{"compound": "Fe₂Ni₃Ga₃Ge₂", "space_group": "Cmcm, #63", "method": "GGA-PBE", "mean atomic volume [Å³ per atom]": 13.3}
{"compound": "Ru4SnSi3", "space_group": "R3", "method": "MACE-MPA-0 (machine-learned potential)", "mean atomic volume [Å³ per atom]": 14.4}
{"compound": "Zr4CN3", "space_group": "R-3m", "method": "GGA-PBEsol", "mean atomic volume [Å³ per atom]": 12.0}
{"compound": "Sn₃Si₅", "space_group": "R3m, #160", "method": "GGA-PBE", "mean atomic volume [Å³ per atom]": 26.0}